DFT results

When CuZr4S8 (P3m1) is calculated with r²SCAN, the V/N is 21.7 Å³/atom.
When Ba1 Mg1 O6 Sr1 Te1 (F4̄3m) is calculated with HSE, the V/N is 12.9 Å³/atom.
We ran r²SCAN on BaNiAl4 (Pmma) and found that its V/N is 20.7 Å³/atom.
When Sc2O (I41/amd) is calculated with GGA-PBEsol, the V/N is 15.1 Å³/atom.
When Co1 P1 Zr1 (Pnma) is calculated with r²SCAN+rVV10, the V/N is 13.7 Å³/atom.
When Al1 Se3 Si1 (P3̄1m) is calculated with r²SCAN+D4, the V/N is 22.9 Å³/atom.
When Ir5 Y6 (C2/m) is calculated with r²SCAN+rVV10, the V/N is 22.4 Å³/atom.
When Cs1 Na2 P1 (Pmmn) is calculated with r²SCAN+rVV10, the V/N is 31.1 Å³/atom.